First-principles data

formula  space group  case  theory  remark  result
schuetteite (Hg3SO6)  P3121, trigonal  +2.4% biaxial strain in the (0001) plane  PET-OMat-S+D3(BJ) (machine-learned potential)  -  elastic strain energy 7.878 meV atom⁻¹; average of the two in-plane principal stresses (tension taken as positive) 3.301 GPa
orthorhombic ordered CdSe0.5S0.5  Pmn21, orthorhombic  +1% biaxial strain in the (001) plane  MACE-MPA-0 (machine-learned potential)  -  elastic strain energy 0.586 meV atom⁻¹; average of the two in-plane principal stresses (tension taken as positive) 0.330 GPa
trigonal ordered InP0.25Sb0.75  P3m1, trigonal  +1.6% biaxial strain in the (0001) plane  PET-OMAD-S (machine-learned potential)  -  elastic strain energy 4.448 meV atom⁻¹; average of the two in-plane principal stresses (tension taken as positive) 1.355 GPa
Ga6AlP7  R3m  +3% uniaxial strain along [11-20], other dimensions held  PET-OMat-S+D3(BJ) (machine-learned potential)  -  elastic strain energy 8.617 meV atom⁻¹; uniaxial stress (+ tensile, − compressive) 4.412 GPa
In4AlN5  C2/m  -2% biaxial strain in the (001) plane  GFN1-xTB (tight binding)  -  elastic strain energy 8.523 meV atom⁻¹; average of the two in-plane principal stresses (tension taken as positive) -5.239 GPa
Cd2AsBr  -  sheet, +1.6% uniaxial strain in its plane, at right angles to a shortest lattice vector  DFT (PBE)  doubtful: the k-mesh, or the interpolation on it, may be too coarse  elastic strain energy 0.286 meV atom⁻¹; uniaxial stress (tension positive) 0.328 N/m
orthorhombic ZrTi2N3  Immm, orthorhombic  -3% biaxial strain in the (001) plane  MACE-MPA-0 (machine-learned potential)  -  elastic strain energy 27.83 meV atom⁻¹; average of the two in-plane principal stresses (tension taken as positive) -14.71 GPa
tetragonal Ba2TiSnO6  P4/mmm, tetragonal  +2% uniaxial strain along [001]  MACE-MPA-0 (machine-learned potential)  -  elastic strain energy 3.271 meV atom⁻¹; uniaxial stress (+ tensile, − compressive) 3.702 GPa
orthorhombic Ga2AlSb3  Imm2, orthorhombic  +2.4% biaxial strain in the (001) plane  DFT (PBE)  -  elastic strain energy 7.602 meV atom⁻¹; average of the two in-plane principal stresses (tension taken as positive) 1.663 GPa
hexagonal ordered W0.5Mo0.5S2  P-6m2, hexagonal  +3.6% uniaxial strain along [0001]  r²SCAN+rVV10  -  elastic strain energy 2.602 meV atom⁻¹; uniaxial stress (+ tensile, − compressive) 1.246 GPa
rock-salt YbSe  Fm-3m  +3% biaxial strain in the (001) plane  DFT (PBE)  -  elastic strain energy 18.28 meV atom⁻¹; average of the two in-plane principal stresses (tension taken as positive) 3.691 GPa
shandite-type Pd3Pb2S2  -  +1% uniaxial strain along [11-20]  DFT (PBE)  -  elastic strain energy 0.284 meV atom⁻¹; uniaxial stress (+ tensile, − compressive) 0.418 GPa
epsilon-InSe  P-6m2  +1.5% biaxial strain in the (0001) plane  DFT (LDA)  -  elastic strain energy 2.753 meV atom⁻¹; average of the two in-plane principal stresses (tension taken as positive) 1.028 GPa
cubic NaCsGeCl6  F-43m, cubic  +1.6% biaxial strain in the (110) plane, other dimensions held  DFT (PBEsol)  -  elastic strain energy 0.476 meV atom⁻¹; average of the two in-plane principal stresses (tension taken as positive) 0.558 GPa
orthorhombic ordered InP0.5As0.5  Pmm2, orthorhombic  +4.5% biaxial strain in the (001) plane  DFT (PBEsol)  -  elastic strain energy 23.82 meV atom⁻¹; average of the two in-plane principal stresses (tension taken as positive) 3.083 GPa
orthorhombic ordered Sn0.25Si0.75  Pmn21, orthorhombic  +5.4% shear strain between [010] and [100]  DFT (r2SCAN)  -  elastic strain energy 8.433 meV atom⁻¹; shear stress σ_s 2.143 GPa
alpha-calcium pentafluoroaluminate  -  +3% shear strain between [001] and [010]  PBE+D3(BJ)  -  elastic strain energy 2.128 meV atom⁻¹; shear stress σ_s 1.691 GPa
trigonal RhCo  P-3m1, trigonal  +1% uniaxial strain along [11-20], other dimensions held  SevenNet-0 (machine-learned potential)  -  elastic strain energy 1.271 meV atom⁻¹; uniaxial stress (+ tensile, − compressive) 3.139 GPa
tetragonal TlAlH4  I4/mcm, tetragonal  +1.5% biaxial strain in the (001) plane  DFT (PBE)  -  elastic strain energy 0.963 meV atom⁻¹; average of the two in-plane principal stresses (tension taken as positive) 0.820 GPa
trigonal TaWS4  P-3m1, trigonal  +1.2% biaxial strain in the (0001) plane  PBE+D3(BJ)  -  elastic strain energy 4.350 meV atom⁻¹; average of the two in-plane principal stresses (tension taken as positive) 3.287 GPa
rhombohedral Mg2Ni3Ga  R-3m, rhombohedral  +4.5% uniaxial strain along [1-100]  SevenNet-l3i5 (machine-learned potential)  -  elastic strain energy 9.819 meV atom⁻¹; uniaxial stress (+ tensile, − compressive) 5.021 GPa
trigonal ordered GaP0.5As0.5  P3m1, trigonal  +4.5% biaxial strain in the (0001) plane, other dimensions held  PET-MAD-S 1.6 (machine-learned potential)  -  elastic strain energy 43.40 meV atom⁻¹; average of the two in-plane principal stresses (tension taken as positive) 6.556 GPa
cubic BTO  -  +2% uniaxial strain along [111]  DFT (PBE)  -  elastic strain energy 4.403 meV atom⁻¹; uniaxial stress (+ tensile, − compressive) 5.552 GPa
rhombohedral ScAl2GaO6  R3, rhombohedral  +3.38% shear strain between [1-100] and [0001]  DFT (PBEsol)  -  elastic strain energy 3.266 meV atom⁻¹; shear stress σ_s 3.197 GPa